Relaxed structures from a DFT study of an adatom of N on free-standing monolayer 1T-HfSe2

They can include metastable forms and reference structures, such as a clean host or a free molecule. Learned potentials proposed many of the starting structures, and made any amorphous part.

A slab (Hf36NSe72, charge -1), relaxed in r2SCAN+rVV10:
109
Lattice="22.5286 0 0 -11.2643 19.5103 0 0 0 19" pbc="T T F"
Se 1.949 1.125 7.451
Se 5.661 1.089 7.541
Se 20.535 1.12 7.53
Se 3.773 4.359 7.543
Se 11.238 17.222 7.53
Se 9.404 1.086 7.588
Se 13.159 1.081 7.628
Se 11.29 4.343 7.614
Se 18.747 4.336 7.629
Se -0.014 4.35 7.551
Se 7.535 4.35 7.572
Se -1.897 7.585 7.607
Se 1.875 7.597 7.58
Se 5.642 7.601 7.591
Se 9.406 7.605 7.615
Se 13.158 7.596 7.642
Se 16.893 7.583 7.64
Se -3.768 10.83 7.617
Se -0.008 10.837 7.604
Se 15.014 10.838 7.64
Se 3.755 10.85 7.611
Se 7.515 10.854 7.63
Se -5.644 14.074 7.607
Se -1.882 14.083 7.603
Se 1.881 14.092 7.629
Se 13.129 14.067 7.63
Se -7.504 17.322 7.55
Se -3.748 17.334 7.578
Se 0.011 17.336 7.608
Se 17.003 1.015 7.75
Se 15.048 4.319 7.651
Se 11.265 10.872 7.651
Se 5.625 14.119 7.67
Se 3.776 17.321 7.669
Se 9.381 14.217 7.75
Se 7.501 17.337 7.808
Hf 11.207 19.477 8.887
Hf 3.734 0.006 9.067
Hf 7.51 0.003 9.122
Hf -1.856 3.224 9.123
Hf 1.875 3.23 9.066
Hf 5.634 3.252 9.093
Hf 9.395 3.251 9.141
Hf 0.003 6.494 9.135
Hf 3.758 6.502 9.126
Hf 7.512 6.51 9.143
Hf -9.4 16.29 9.122
Hf -5.639 16.264 9.135
Hf 13.157 3.241 9.183
Hf 16.923 3.195 9.21
Hf 11.273 6.508 9.175
Hf 15.032 6.49 9.202
Hf 18.775 6.482 9.194
Hf -1.881 9.748 9.164
Hf 1.878 9.75 9.154
Hf 5.639 9.771 9.165
Hf 9.386 9.773 9.184
Hf 13.137 9.772 9.202
Hf 16.892 9.752 9.194
Hf -3.761 13.006 9.163
Hf 0 13.006 9.162
Hf 3.76 13 9.197
Hf 7.53 13.05 9.192
Hf 15.003 13.018 9.194
Hf 11.229 13.057 9.211
Hf -1.881 16.261 9.151
Hf 1.874 16.265 9.195
Hf 0.017 19.507 9.162
Hf 3.802 19.507 9.19
Hf 5.619 16.252 9.308
Hf 9.395 16.476 9.477
Hf 7.703 19.407 9.477
N 9.677 18.593 9.921
Se 0.029 2.097 10.597
Se 3.75 2.165 10.636
Se -9.433 18.487 10.597
Se 7.497 2.172 10.677
Se 11.253 2.168 10.718
Se -1.847 5.404 10.703
Se 1.885 5.389 10.661
Se 5.631 5.405 10.679
Se 9.379 5.414 10.708
Se 13.137 5.415 10.742
Se -3.746 8.671 10.736
Se 0.003 8.657 10.706
Se 3.749 8.652 10.702
Se 7.505 8.661 10.721
Se 11.259 8.668 10.743
Se -5.628 11.93 10.736
Se -1.884 11.919 10.717
Se 1.857 11.903 10.726
Se 5.616 11.894 10.742
Se -7.507 15.208 10.704
Se -3.765 15.184 10.704
Se -0.027 15.167 10.724
Se -5.653 18.447 10.659
Se -1.896 18.43 10.698
Se 1.845 18.427 10.74
Se 15.016 2.17 10.762
Se 18.846 2.205 10.798
Se 16.907 5.413 10.757
Se 15.019 8.671 10.753
Se 9.387 11.919 10.763
Se 13.141 11.935 10.757
Se 3.694 15.14 10.787
Se 7.442 15.083 10.84
Se 11.333 15.218 10.798
Se 5.52 18.414 10.84
Se 8.876 18.132 11.549

A slab (Hf36NSe72, charge -1), relaxed in HSE06:
109
Lattice="22.623 0 0 -11.3115 19.5921 0 0 0 19" pbc="T T F"
Se 1.945 1.13 7.454
Se 5.683 1.094 7.522
Se 3.784 4.377 7.532
Se 11.282 17.301 7.54
Se -7.54 17.395 7.537
Se 9.447 1.092 7.571
Se 13.22 1.089 7.625
Se 20.619 1.129 7.555
Se -0.022 4.369 7.563
Se 7.568 4.369 7.555
Se 11.343 4.361 7.608
Se -1.909 7.613 7.618
Se 1.876 7.627 7.575
Se 5.664 7.632 7.574
Se 9.449 7.637 7.602
Se 13.218 7.625 7.642
Se -3.785 10.87 7.613
Se -0.011 10.879 7.596
Se 3.768 10.896 7.596
Se 7.549 10.902 7.614
Se 11.315 10.919 7.642
Se 15.079 10.879 7.634
Se -5.668 14.13 7.59
Se -1.89 14.14 7.585
Se 13.182 14.129 7.621
Se 1.89 14.152 7.614
Se -3.763 17.407 7.555
Se 0.014 17.411 7.591
Se 15.118 4.337 7.664
Se 18.827 4.352 7.653
Se 16.967 7.61 7.651
Se 5.65 14.185 7.661
Se 9.423 14.285 7.747
Se 3.798 17.398 7.666
Se 17.081 1.024 7.767
Se 7.534 17.416 7.817
Hf 11.246 19.556 8.915
Hf 3.75 0.008 9.051
Hf 7.542 0.003 9.1
Hf -1.862 3.242 9.149
Hf 1.883 3.244 9.065
Hf 5.657 3.265 9.076
Hf 9.433 3.264 9.126
Hf 0.004 6.524 9.144
Hf 3.774 6.53 9.114
Hf 7.544 6.537 9.125
Hf 1.887 9.793 9.145
Hf 5.663 9.814 9.147
Hf -3.777 13.061 9.149
Hf 0.001 13.062 9.148
Hf -5.66 16.332 9.114
Hf -1.887 16.33 9.13
Hf -9.435 16.359 9.12
Hf 0.019 19.589 9.149
Hf 16.994 3.207 9.233
Hf 13.211 3.255 9.185
Hf 11.32 6.535 9.169
Hf 15.094 6.518 9.212
Hf 18.854 6.51 9.213
Hf -1.889 9.79 9.165
Hf 9.425 9.815 9.169
Hf 13.192 9.813 9.196
Hf 16.963 9.794 9.196
Hf 3.777 13.057 9.182
Hf 7.563 13.107 9.181
Hf 11.277 13.114 9.204
Hf 15.066 13.073 9.182
Hf 1.884 16.334 9.182
Hf 3.82 19.589 9.195
Hf 5.646 16.322 9.309
Hf 9.437 16.549 9.48
Hf 7.74 19.488 9.492
N 9.717 18.668 9.945
Se 0.039 2.113 10.612
Se 3.774 2.173 10.626
Se -5.672 18.524 10.639
Se -9.457 18.562 10.597
Se 7.529 2.179 10.659
Se 11.295 2.174 10.71
Se -1.852 5.434 10.723
Se 1.901 5.415 10.659
Se 5.657 5.428 10.663
Se 9.414 5.436 10.695
Se 13.186 5.439 10.745
Se -3.762 8.716 10.744
Se 0.007 8.7 10.707
Se 3.768 8.691 10.688
Se 7.536 8.698 10.703
Se 11.303 8.707 10.734
Se 5.639 11.943 10.726
Se -5.65 11.986 10.727
Se -1.891 11.976 10.708
Se 1.865 11.956 10.713
Se 13.199 11.987 10.749
Se -0.03 15.232 10.707
Se -7.531 15.271 10.691
Se -3.779 15.251 10.685
Se -1.906 18.506 10.679
Se 1.847 18.501 10.731
Se 15.071 2.176 10.772
Se 18.925 2.214 10.822
Se 16.974 5.439 10.775
Se 15.08 8.713 10.755
Se 9.426 11.967 10.751
Se 7.472 15.138 10.837
Se 3.705 15.2 10.777
Se 11.387 15.28 10.798
Se 5.535 18.488 10.847
Se 8.893 18.189 11.546

A slab (Hf36NSe72, charge -2, net moment 1 μB), relaxed in r2SCAN+rVV10:
109
Lattice="22.5286 0 0 -11.2643 19.5103 0 0 0 19" pbc="T T F"
Se 1.954 1.128 7.448
Se 5.67 1.093 7.54
Se 20.542 1.126 7.53
Se -0.008 4.358 7.547
Se 3.782 4.364 7.54
Se 11.246 17.227 7.53
Se -7.494 17.325 7.547
Se 9.413 1.089 7.597
Se 13.166 1.084 7.639
Se 11.298 4.348 7.623
Se 18.753 4.343 7.636
Se 7.545 4.356 7.569
Se -1.891 7.594 7.618
Se 1.882 7.605 7.583
Se 5.65 7.607 7.597
Se 9.415 7.61 7.623
Se -3.759 10.836 7.627
Se -0.001 10.846 7.62
Se 3.761 10.857 7.618
Se 7.522 10.859 7.64
Se -5.633 14.076 7.618
Se -1.872 14.086 7.62
Se 1.887 14.096 7.65
Se 13.138 14.069 7.636
Se -3.737 17.338 7.583
Se 0.018 17.339 7.618
Se 15.054 4.325 7.659
Se 13.165 7.601 7.655
Se 16.901 7.589 7.652
Se 15.023 10.842 7.652
Se 11.273 10.874 7.659
Se 5.63 14.12 7.681
Se 3.779 17.326 7.681
Se 17.008 1.021 7.757
Se 9.389 14.219 7.757
Se 7.504 17.339 7.808
Hf 11.221 19.485 8.886
Hf 3.749 0.014 9.064
Hf 7.52 0.008 9.128
Hf -1.844 3.236 9.124
Hf 1.886 3.239 9.064
Hf 5.643 3.258 9.094
Hf 0.015 6.506 9.14
Hf 3.767 6.508 9.128
Hf -9.384 16.296 9.124
Hf -5.622 16.27 9.14
Hf 11.288 0 9.176
Hf 15.072 0 9.204
Hf 13.16 3.245 9.195
Hf 16.928 3.202 9.218
Hf 9.398 3.254 9.15
Hf -3.742 6.49 9.203
Hf 7.517 6.511 9.15
Hf 11.278 6.511 9.189
Hf 15.04 6.497 9.214
Hf -5.623 9.76 9.209
Hf -1.868 9.756 9.18
Hf 1.888 9.757 9.168
Hf 5.644 9.775 9.177
Hf 9.39 9.774 9.195
Hf 13.147 9.776 9.214
Hf -7.514 13.024 9.203
Hf -3.749 13.014 9.18
Hf 0.009 13.012 9.184
Hf 3.766 13.005 9.216
Hf 7.537 13.053 9.204
Hf 11.237 13.059 9.218
Hf -1.87 16.267 9.168
Hf 1.881 16.269 9.216
Hf 5.626 16.255 9.316
Hf 9.405 16.482 9.476
Hf 7.712 19.414 9.476
N 9.684 18.598 9.916
Se 0.041 2.102 10.595
Se 3.76 2.171 10.64
Se -9.424 18.495 10.595
Se 7.505 2.178 10.686
Se 11.262 2.175 10.736
Se -1.835 5.408 10.71
Se 1.897 5.393 10.662
Se 5.639 5.411 10.686
Se 9.388 5.42 10.717
Se 0.014 8.659 10.726
Se 3.761 8.654 10.713
Se 7.515 8.665 10.736
Se -1.873 11.925 10.737
Se 1.869 11.907 10.748
Se -7.498 15.217 10.71
Se -3.758 15.193 10.726
Se -0.018 15.175 10.748
Se -1.889 18.44 10.713
Se -5.646 18.457 10.662
Se 15.027 2.176 10.774
Se 18.859 2.209 10.803
Se 13.146 5.421 10.755
Se 16.918 5.418 10.767
Se -3.736 8.674 10.752
Se 11.268 8.674 10.755
Se 15.029 8.677 10.77
Se -5.62 11.938 10.752
Se 5.631 11.899 10.755
Se 9.398 11.926 10.774
Se 13.151 11.942 10.767
Se 3.706 15.147 10.809
Se 7.456 15.093 10.847
Se 11.342 15.228 10.803
Se 1.856 18.437 10.755
Se 5.535 18.421 10.847
Se 8.894 18.142 11.552

A slab (Hf36NSe72, net moment 1 μB), relaxed in r2SCAN+rVV10:
109
Lattice="22.5286 0 0 -11.2643 19.5103 0 0 0 19" pbc="T T F"
Se 20.134 1.38 7.444
Se 16.779 1.096 8.158
Se 0.072 4.294 8.193
Se 14.957 4.373 8.212
Se 18.705 4.432 8.154
Se -1.877 7.596 8.235
Se 1.879 7.58 8.236
Se 3.755 10.843 8.245
Se 5.643 14.097 8.243
Se 3.75 17.341 8.243
Se 7.584 17.303 8.2
Se 5.614 1.058 8.348
Se 9.37 1.076 8.309
Se 13.107 1.082 8.265
Se 3.761 4.3 8.29
Se 7.502 4.322 8.291
Se 11.239 4.341 8.273
Se 5.639 7.582 8.253
Se 9.384 7.592 8.274
Se 13.125 7.611 8.273
Se 16.881 7.621 8.26
Se -0.006 10.846 8.261
Se 7.521 10.842 8.257
Se -3.759 10.854 8.289
Se 11.273 10.857 8.294
Se 15.018 10.862 8.308
Se -5.631 14.107 8.337
Se -1.885 14.099 8.306
Se 1.872 14.097 8.265
Se 9.422 14.106 8.298
Se -3.765 17.336 8.338
Se -0.011 17.342 8.294
Se 1.838 1.02 8.402
Se 13.155 14.121 8.35
Se -7.51 17.344 8.376
Se 11.3 17.408 8.405
N 20.944 0.916 9.068
Hf 18.97 0.102 9.516
Hf 20.663 3.033 9.511
Hf 16.889 3.258 9.688
Hf 15.068 0.004 9.813
Hf 9.386 3.249 9.849
Hf 13.143 3.246 9.806
Hf -3.732 6.462 9.806
Hf -0.034 6.454 9.783
Hf 3.739 6.493 9.797
Hf 7.504 6.504 9.827
Hf 11.266 6.504 9.832
Hf 15.026 6.509 9.804
Hf -5.623 9.739 9.845
Hf -1.877 9.739 9.821
Hf 1.874 9.74 9.797
Hf 5.629 9.759 9.798
Hf 9.386 9.762 9.83
Hf 13.145 9.76 9.85
Hf 0.01 13.003 9.835
Hf 3.768 13.02 9.802
Hf 7.513 13.028 9.805
Hf 1.894 16.269 9.828
Hf 5.66 16.315 9.791
Hf 7.511 -0.002 9.889
Hf 11.284 0.004 9.85
Hf 1.868 3.221 9.871
Hf 5.629 3.246 9.866
Hf -7.505 13.009 9.89
Hf -3.751 13.002 9.874
Hf 11.269 13.015 9.871
Hf -9.39 16.281 9.947
Hf -5.631 16.26 9.926
Hf -1.87 16.261 9.876
Hf 9.41 16.285 9.878
Hf -7.529 19.505 9.945
Hf 22.471 0.035 10.108
Se 18.769 2.175 11.188
Se -1.88 5.292 11.245
Se 15.044 2.192 11.333
Se 16.891 5.391 11.33
Se 0.005 8.636 11.348
Se 5.744 18.497 11.252
Se 7.518 2.182 11.428
Se 11.276 2.179 11.398
Se 1.867 5.444 11.364
Se 5.622 5.441 11.387
Se 9.382 5.431 11.393
Se 13.144 5.421 11.371
Se -3.746 8.653 11.376
Se 3.754 8.671 11.356
Se 7.497 8.679 11.376
Se 11.255 8.672 11.394
Se 15.019 8.658 11.396
Se -5.621 11.908 11.425
Se -1.855 11.902 11.397
Se 1.898 11.911 11.364
Se 5.633 11.924 11.36
Se 9.366 11.922 11.393
Se 13.138 11.911 11.43
Se -3.728 15.16 11.446
Se 0.03 15.167 11.4
Se 3.79 15.19 11.355
Se 7.485 15.174 11.372
Se -1.859 18.428 11.427
Se 1.899 18.432 11.383
Se 3.759 2.194 11.452
Se -0.028 2.291 11.462
Se -7.491 15.152 11.475
Se 11.247 15.16 11.458
Se -5.603 18.426 11.473
Se 9.269 18.393 11.467
Se -9.319 18.389 11.556

A slab (Hf36NSe72, net moment 1 μB), relaxed in HSE06:
109
Lattice="22.623 0 0 -11.3115 19.5921 0 0 0 19" pbc="T T F"
Se 20.201 1.397 7.443
Se 16.848 1.095 8.137
Se 18.787 4.454 8.137
Se 0.08 4.312 8.182
Se 15.016 4.392 8.196
Se -1.884 7.629 8.226
Se 1.892 7.609 8.233
Se 3.774 10.883 8.24
Se 5.668 14.149 8.233
Se 3.764 17.41 8.225
Se 7.618 17.367 8.182
Se 9.405 1.08 8.309
Se 13.159 1.085 8.252
Se 3.783 4.318 8.294
Se 7.532 4.339 8.299
Se 11.282 4.359 8.271
Se 5.665 7.61 8.258
Se 9.422 7.622 8.279
Se 13.178 7.643 8.271
Se 16.952 7.655 8.253
Se -3.776 10.899 8.284
Se -0.005 10.889 8.253
Se 7.554 10.882 8.258
Se 11.32 10.899 8.299
Se 15.079 10.908 8.309
Se -5.658 14.166 8.339
Se -1.895 14.156 8.299
Se 1.88 14.152 8.253
Se 9.464 14.157 8.294
Se -3.785 17.409 8.338
Se -0.014 17.413 8.283
Se 1.856 1.022 8.4
Se 5.637 1.062 8.356
Se 13.211 14.179 8.356
Se -7.542 17.416 8.383
Se 11.355 17.474 8.4
N 21.029 0.92 9.044
Hf 19.053 0.102 9.499
Hf 20.749 3.041 9.498
Hf 16.959 3.27 9.663
Hf 11.33 0.002 9.841
Hf 15.131 0.003 9.795
Hf 13.197 3.258 9.796
Hf -0.035 6.479 9.774
Hf 3.754 6.52 9.801
Hf 7.535 6.53 9.836
Hf 11.312 6.531 9.833
Hf 15.089 6.535 9.796
Hf 18.875 6.488 9.795
Hf -5.648 9.779 9.842
Hf -1.885 9.778 9.816
Hf 1.881 9.779 9.793
Hf 5.652 9.799 9.8
Hf 9.424 9.802 9.836
Hf 0.01 13.056 9.827
Hf 3.783 13.074 9.793
Hf 7.543 13.081 9.802
Hf 1.901 16.336 9.815
Hf 5.683 16.384 9.774
Hf 1.875 3.236 9.866
Hf 5.651 3.259 9.876
Hf 9.425 3.263 9.853
Hf 13.199 9.799 9.853
Hf -7.538 13.063 9.895
Hf -3.767 13.055 9.871
Hf 11.315 13.069 9.876
Hf -5.656 16.327 9.93
Hf -1.878 16.328 9.871
Hf 9.447 16.351 9.866
Hf -3.77 19.59 9.894
Hf -9.431 16.35 9.956
Hf -7.563 19.585 9.956
Hf 22.551 0.042 10.087
Se 18.844 2.183 11.167
Se -1.89 5.311 11.232
Se 5.768 18.575 11.232
Se 15.11 2.201 11.316
Se 16.961 5.407 11.316
Se 0.003 8.671 11.343
Se 3.804 15.255 11.342
Se 7.55 2.19 11.436
Se 11.327 2.186 11.393
Se 13.202 5.44 11.366
Se 1.868 5.467 11.363
Se 5.643 5.465 11.397
Se 9.422 5.452 11.4
Se -3.762 8.687 11.371
Se 3.765 8.709 11.358
Se 7.525 8.717 11.383
Se 11.301 8.706 11.4
Se 15.083 8.69 11.394
Se -5.644 11.956 11.426
Se -1.863 11.952 11.392
Se 1.904 11.963 11.357
Se 5.652 11.977 11.358
Se 9.401 11.973 11.397
Se 13.191 11.959 11.436
Se -3.742 15.223 11.446
Se 0.03 15.231 11.391
Se 7.512 15.241 11.363
Se -1.864 18.503 11.425
Se 1.907 18.507 11.37
Se 3.77 2.206 11.459
Se -0.035 2.302 11.45
Se -7.524 15.216 11.482
Se 11.287 15.225 11.459
Se -5.627 18.502 11.482
Se 9.301 18.472 11.45
Se -9.369 18.471 11.557

A slab (Hf36NSe72, charge +1), relaxed in HSE06:
109
Lattice="22.623 0 0 -11.3115 19.5921 0 0 0 19" pbc="T T F"
Se 16.884 1.144 7.616
Se 9.432 14.051 7.615
Se 7.543 17.417 7.622
Se 13.179 1.102 7.741
Se 20.794 1.063 7.744
Se 0.023 4.35 7.746
Se 15.056 4.357 7.731
Se 18.842 4.367 7.706
Se -1.871 7.622 7.72
Se 13.176 7.607 7.742
Se 16.954 7.62 7.719
Se -3.764 10.888 7.716
Se 0.01 10.884 7.73
Se 3.778 10.869 7.743
Se 7.544 10.862 7.741
Se 11.301 10.86 7.73
Se 15.076 10.872 7.719
Se 1.884 14.15 7.715
Se 5.657 14.123 7.693
Se 13.202 14.134 7.705
Se -5.646 14.161 7.719
Se -1.88 14.159 7.729
Se -7.533 17.437 7.745
Se -0.01 17.429 7.742
Se 3.747 17.431 7.693
Se 11.317 17.477 7.743
Se 1.883 1.088 7.839
Se 5.654 1.096 7.802
Se 9.417 1.097 7.78
Se 3.776 4.349 7.802
Se 7.528 4.346 7.804
Se 11.293 4.351 7.777
Se 1.901 7.609 7.76
Se 5.659 7.607 7.78
Se 9.415 7.604 7.777
Se -3.771 17.434 7.759
Hf 18.713 0.084 9.025
Hf 9.43 16.164 9.024
Hf 5.652 16.325 9.197
Hf 3.771 0.003 9.35
Hf 11.28 -0.002 9.318
Hf -1.894 3.285 9.264
Hf 13.18 3.272 9.327
Hf 16.943 3.324 9.276
Hf -3.762 6.547 9.258
Hf 0 6.536 9.3
Hf 11.301 6.524 9.336
Hf 15.074 6.548 9.289
Hf -5.647 9.801 9.267
Hf -1.884 9.8 9.281
Hf 1.88 9.797 9.301
Hf 5.639 9.77 9.318
Hf 9.424 9.779 9.326
Hf 13.207 9.781 9.289
Hf 7.503 13.006 9.276
Hf 11.35 13.011 9.274
Hf -7.522 13.061 9.257
Hf -3.766 13.061 9.28
Hf -0.006 13.058 9.285
Hf 3.757 13.062 9.269
Hf -9.414 16.31 9.263
Hf -5.651 16.324 9.299
Hf -1.887 16.322 9.3
Hf 1.879 16.315 9.269
Hf -3.783 19.587 9.35
Hf 3.703 19.588 9.276
Hf 1.888 3.265 9.35
Hf 5.657 3.266 9.381
Hf 9.419 3.264 9.355
Hf 3.76 6.522 9.35
Hf 7.536 6.525 9.355
Hf 11.295 19.583 9.412
Se 7.6 15.303 10.741
Se 5.741 18.523 10.741
Se 18.835 2.094 10.76
Se 15.1 2.166 10.833
Se -1.911 5.447 10.836
Se 16.976 5.44 10.839
Se -3.773 8.709 10.831
Se 15.09 8.713 10.846
Se -5.656 11.971 10.83
Se -1.884 11.974 10.841
Se 1.893 11.987 10.844
Se 9.426 11.995 10.832
Se 13.199 11.982 10.838
Se -7.55 15.214 10.834
Se 0.016 15.238 10.844
Se 3.807 15.259 10.805
Se 11.231 15.264 10.759
Se 3.76 2.171 10.922
Se 7.546 2.167 10.918
Se 11.321 2.167 10.89
Se -0.063 2.289 10.908
Se 9.431 5.445 10.908
Se 13.212 5.448 10.872
Se 1.866 5.46 10.895
Se 5.65 5.452 10.919
Se -0.009 8.714 10.852
Se 3.765 8.729 10.884
Se 7.538 8.721 10.89
Se 11.323 8.718 10.872
Se 5.661 12.003 10.851
Se -3.77 15.227 10.851
Se -9.36 18.392 10.907
Se -5.65 18.477 10.895
Se -1.87 18.488 10.884
Se 1.913 18.493 10.852
Se 9.242 18.398 11.161
N 10.757 19.272 11.385

A slab (Hf36NSe72, net moment 1 μB), relaxed in HSE06:
109
Lattice="22.623 0 0 -11.3115 19.5921 0 0 0 19" pbc="T T F"
Se 1.946 1.117 7.442
Se 5.684 1.084 7.52
Se 20.614 1.117 7.544
Se -0.024 4.371 7.534
Se 3.787 4.377 7.511
Se 7.567 4.368 7.541
Se 9.445 1.081 7.573
Se 13.217 1.078 7.621
Se 15.116 4.338 7.64
Se 11.34 4.361 7.59
Se 18.825 4.354 7.625
Se -1.909 7.628 7.606
Se 1.878 7.64 7.566
Se 5.665 7.642 7.568
Se 9.447 7.645 7.595
Se 13.216 7.636 7.632
Se 16.967 7.623 7.638
Se -3.784 10.882 7.637
Se -0.012 10.892 7.62
Se 3.767 10.907 7.617
Se 7.547 10.91 7.631
Se -5.665 14.127 7.63
Se -1.89 14.138 7.63
Se 11.281 17.285 7.557
Se -7.538 17.38 7.558
Se -3.761 17.395 7.584
Se 0.012 17.398 7.621
Se 11.315 10.927 7.659
Se 15.081 10.89 7.653
Se 1.886 14.15 7.655
Se 13.184 14.125 7.654
Se 5.647 14.183 7.696
Se 3.795 17.384 7.69
Se 17.079 1.013 7.758
Se 9.422 14.281 7.777
Se 7.531 17.405 7.836
Hf 11.24 19.55 8.912
Hf 1.881 3.243 9.037
Hf 3.748 0.007 9.051
Hf 7.541 0.003 9.113
Hf -1.864 3.241 9.123
Hf 5.656 3.265 9.062
Hf 9.433 3.265 9.115
Hf 0.003 6.524 9.123
Hf 3.773 6.53 9.099
Hf 7.544 6.537 9.115
Hf -9.436 16.357 9.15
Hf 11.33 -0.002 9.159
Hf 16.995 3.208 9.21
Hf 13.213 3.257 9.166
Hf 11.321 6.536 9.155
Hf 15.095 6.518 9.193
Hf 18.854 6.511 9.192
Hf -1.888 9.79 9.181
Hf 1.887 9.793 9.16
Hf 5.664 9.813 9.16
Hf 9.427 9.814 9.18
Hf 13.193 9.813 9.207
Hf 16.963 9.794 9.21
Hf -3.776 13.062 9.195
Hf 0.001 13.062 9.195
Hf 3.777 13.057 9.221
Hf 7.563 13.105 9.214
Hf 11.277 13.114 9.238
Hf 15.066 13.073 9.22
Hf -5.66 16.333 9.15
Hf -1.887 16.33 9.173
Hf 1.885 16.334 9.221
Hf 3.819 19.589 9.199
Hf 5.647 16.322 9.345
Hf 9.438 16.551 9.507
Hf 7.741 19.491 9.497
N 9.716 18.673 9.955
Se 0.042 2.122 10.594
Se 3.77 2.183 10.614
Se 1.901 5.412 10.639
Se -9.459 18.575 10.608
Se 7.529 2.191 10.656
Se 11.299 2.187 10.705
Se -1.849 5.433 10.7
Se 5.657 5.427 10.652
Se 9.418 5.437 10.685
Se 13.19 5.439 10.729
Se -3.76 8.703 10.749
Se 0.01 8.686 10.711
Se 3.771 8.679 10.694
Se 7.538 8.688 10.71
Se 11.305 8.697 10.739
Se 1.87 11.945 10.749
Se -1.889 11.965 10.747
Se -7.531 15.276 10.729
Se -3.779 15.255 10.73
Se -5.675 18.539 10.658
Se -1.905 18.522 10.703
Se 15.075 2.188 10.76
Se 18.927 2.228 10.807
Se 16.977 5.44 10.754
Se 15.081 8.701 10.758
Se 5.643 11.933 10.757
Se -5.65 11.976 10.764
Se 9.427 11.958 10.779
Se 13.2 11.977 10.778
Se -0.027 15.237 10.754
Se 3.708 15.203 10.818
Se 11.388 15.281 10.83
Se 1.849 18.516 10.752
Se 7.476 15.139 10.871
Se 5.536 18.503 10.861
Se 8.889 18.2 11.558

A slab (Hf36NSe72, net moment 1 μB), relaxed in HSE06:
109
Lattice="22.623 0 0 -11.3115 19.5921 0 0 0 19" pbc="T T F"
Se 0.001 4.402 7.791
Se 5.678 7.618 7.849
Se 16.944 7.618 7.845
Se -1.899 7.657 7.817
Se 1.9 7.658 7.821
Se 11.31 10.798 7.801
Se 7.537 10.859 7.834
Se 15.085 10.859 7.83
Se 9.417 14.063 7.759
Se 13.204 14.064 7.757
Se 1.934 1.107 7.86
Se 5.66 1.087 7.939
Se 16.961 1.086 7.934
Se 20.691 1.107 7.858
Se 7.548 4.314 7.929
Se 11.311 4.301 7.94
Se 15.074 4.314 7.925
Se 3.816 4.369 7.86
Se 18.806 4.369 7.854
Se 9.427 7.564 7.86
Se 13.194 7.564 7.856
Se -3.777 10.911 7.853
Se 0.001 10.928 7.86
Se 3.777 10.911 7.858
Se -5.654 14.17 7.86
Se -1.886 14.188 7.901
Se 1.886 14.188 7.902
Se 5.653 14.168 7.865
Se 7.561 17.449 7.904
Se -7.562 17.451 7.904
Se 11.31 17.471 7.871
Se 9.412 1.065 7.982
Se 13.21 1.065 7.982
Se -3.776 17.446 7.957
Se 0 17.436 7.971
Se 3.775 17.445 7.957
Hf 11.311 12.971 9.334
Hf 9.456 16.194 9.28
Hf 13.166 16.194 9.278
Hf 3.803 0.072 9.432
Hf 18.817 0.072 9.426
Hf 0 0.154 9.376
Hf -1.881 3.348 9.371
Hf 1.881 3.349 9.376
Hf 7.543 6.529 9.443
Hf 15.079 6.53 9.438
Hf -3.768 6.559 9.39
Hf 0 6.588 9.361
Hf 3.768 6.56 9.395
Hf -5.652 9.787 9.4
Hf -1.888 9.825 9.399
Hf 1.887 9.824 9.402
Hf 5.651 9.788 9.406
Hf 9.423 9.758 9.392
Hf 13.199 9.758 9.388
Hf 7.53 13.015 9.392
Hf 15.093 13.015 9.388
Hf -3.776 13.071 9.432
Hf 3.775 13.071 9.436
Hf -5.687 16.318 9.449
Hf 11.311 -0.002 9.547
Hf 5.654 3.304 9.502
Hf 9.423 3.262 9.524
Hf 13.199 3.262 9.522
Hf 16.968 3.305 9.497
Hf 11.311 6.508 9.451
Hf 0 13.076 9.452
Hf -1.896 16.324 9.501
Hf 1.895 16.324 9.502
Hf 5.686 16.317 9.45
Hf -3.766 19.586 9.561
Hf 3.764 19.586 9.559
Se -0.002 2.365 10.929
Se -1.878 5.497 10.942
Se 1.876 5.498 10.947
Se -0.001 8.729 10.948
Se 9.437 11.944 10.933
Se 13.187 11.944 10.931
Se 11.312 15.134 10.878
Se -7.607 15.218 10.942
Se 7.606 15.219 10.944
Se 3.716 2.198 11.001
Se 18.907 2.198 10.995
Se 5.628 5.478 11.012
Se 9.419 5.463 11.036
Se 13.205 5.463 11.033
Se 16.995 5.477 11.008
Se -3.769 8.728 10.958
Se 3.767 8.729 10.963
Se 7.539 8.714 10.974
Se 11.312 8.709 10.967
Se 15.085 8.713 10.969
Se -5.675 11.972 10.973
Se -1.896 11.977 10.992
Se 1.894 11.978 10.993
Se 5.675 11.972 10.979
Se -3.81 15.232 11.019
Se -0.001 15.232 11.043
Se 3.81 15.233 11.021
Se 5.761 18.496 11.048
Se 7.514 2.193 11.075
Se 11.312 2.184 11.087
Se 15.109 2.194 11.072
Se -5.761 18.494 11.052
Se -1.904 18.49 11.102
Se 1.903 18.491 11.103
Se -9.574 18.218 11.172
Se 9.575 18.217 11.176
N 11.312 18.989 11.243
